Simulation summary

## Nb2MoVS8 (No. 6)
PBEsol results
E_form: -0.84 eV atom⁻¹

## Gd5Ru3Ga2 (No. 199)
PBE+U results
E_form: -0.43 eV atom⁻¹

## C5Si7 (No. 8)
PBEsol results
E_form: 0.44 eV atom⁻¹

## Ba2SrTi3O9 (No. 38)
r²SCAN results
remark: doubtful: it includes the strain energy of another functional's geometry
E_form: -3.46 eV atom⁻¹

## ScAuGa (P63mc)
PBE results
E_form: -0.73 eV atom⁻¹

## ordered SnS0.5Se1.5 (No. 5)
PBEsol results
E_form: -0.28 eV atom⁻¹

## RbCuMgF4 (No. 123)
PBEsol results
E_form: -2.37 eV atom⁻¹

## Ta2O5 (Pbam)
WC results
remark: doubtful: it includes the strain energy of another functional's geometry
E_form: -2.76 eV atom⁻¹
observed: Ta2O5 (β): formation enthalpy = -489 kcal/mol (powder, 298.15 K, combustion bomb calorimetry)

## Ga4NPAs2 (Ama2)
r²SCAN results
remark: doubtful: it includes the strain energy of another functional's geometry
E_form: -0.40 eV atom⁻¹

## LiGe2N3 (No. 36)
SCAN results
remark: doubtful: it includes the strain energy of another functional's geometry
E_form: -0.43 eV atom⁻¹

## HfNb3N4 (No. 221)
r2SCAN+SOC results
remark: doubtful: it includes the strain energy of another functional's geometry
E_form: -1.30 eV atom⁻¹

## ordered GeSe0.75S0.25 (No. 7)
rev-vdW-DF2 results
E_form: -0.28 eV atom⁻¹